Calculated properties

Compound  Space group  System  Method  Remark  Result  experiment
Ca8SnGeP2  #139  -  MACE-MPA-0 (machine-learned potential)  -  aggregate shear-wave velocity VS 2.540 km s⁻¹; θD from the mean sound velocity 272.0 K  -
HfZr2Ru3  #123  -4.5% strain applied along the [001] axis  r2SCAN  without LO-TO splitting  maximum zone-center phonon frequency (no LO-TO splitting) 285 cm⁻¹  -
rutile titanium dioxide  #136  -  HSE06  -  lattice constant a 4.581 angstrom; lattice parameter c 2.944 angstrom; ρ_calc 4.293 g cm⁻³; nearest-neighbor distance averaged over all atoms 1.938 angstrom; mean bond length at the Ti site for 6-fold coordination 1.952 angstrom  a = 4.594, c = 2.959 Å (rutile), density = 4.3 g/cm³ (rutile, 298 K)
Sr2ZrTiO6  Pm  -  PBEsol  -  enthalpy of formation -3.2 eV atom⁻¹  -
GaAl2N2P  #8  biaxially strained by -1.2% in the (100) plane  r2SCAN  -  lattice constant a 11.16 angstrom; lattice constant b 3.319 angstrom; lattice parameter c 4.678 angstrom; ρ_calc 3.837 g cm⁻³; nearest-neighbor distance averaged over all atoms 1.974 angstrom; distance from gallium to the closest atom in its first coordination shell 1.980 angstrom  -
SrLa2S2F4  #139  biaxially strained by -0.5% in the (001) plane  HISS+SOC  -  theoretical energy gap 3.0 eV  -
zinc-blende cadmium sulfide  -  +1% strain applied along the [001] axis  r2SCAN  -  energy relative to the unstrained structure 0.215 meV per atom; axial stress under uniaxial loading (tensile positive) 0.274 GPa  -
Hf2ZrTiO8  #35  biaxially strained by -1.2% in the (001) plane  r2SCAN  -  lattice constant a 6.673 angstrom; lattice constant b 6.695 angstrom; lattice parameter c 6.387 angstrom; ρ_calc 7.264 g cm⁻³; nearest-neighbor distance averaged over all atoms 2.009 angstrom; distance from hafnium to the closest atom in its first coordination shell 2.041 angstrom  -
Ga4Sn2TeS  #82  -  MN15  -  theoretical energy gap 1.7 eV  -
WMo2Se2Te4  #187  biaxially strained by -4.5% in the (0001) plane  HSE06  -  theoretical lowest direct band-gap energy E_dir 1.395 eV  -
Pb3MgSe4  R-3m  -  SOGGA11  -  mean atomic volume 26 Å³ per atom  -
Al2TeSe4  I4/m  -  PBEsol  -  low-frequency dielectric constant 17  -
ScRhAu2  #123  -1.5% strain applied along the [110] axis  PET-MAD-S 1.6 (machine-learned potential)  without LO-TO splitting  maximum zone-center phonon frequency (no LO-TO splitting) 221 cm⁻¹  -
Pd5CdAs  #123  -  MS-PBEl  -  enthalpy of formation -0.4 eV atom⁻¹  -
C15 SrPt2  -  -  WC  doubtful: it includes the strain energy of another functional's geometry  enthalpy of formation -0.8 eV atom⁻¹  -
TaTiWMo  #216  -  LDA  -  enthalpy of formation -0.1 eV atom⁻¹  -